{"compound": "trigonal Zr4S2Se5Te", "space_group": "P3m1", "system": "biaxial ε_∥ = +1.5%, (0001) plane", "method": "rev-vdW-DF2", "volume [Å³/atom]": 25.5}